First-principles data

Pb2ZrTiO6 (space group R3m), interstitial P by r2SCAN with HSE06 band edges (remark: a lower state may be missing; the host's gap is unsure) => transition level above valence band (+3/-1) 2.85 eV, transition level below conduction band (+3/-1) 1.03 eV
Si(nPr)Cl3 adsorbed on amorphous HfO2 with 6.7 OH per nm², coverage 0.84 per nm², reacted: split into SiC3H7Cl2 (on O) and Cl (on Hf), 1 Si-Cl bond opened by r2SCAN+rVV10 (remark: not checked against measurements; one small patch, and a learned potential made the glass; other products may be lower) => reactive adsorption energy from the gas (negative if exothermic) -1.99 eV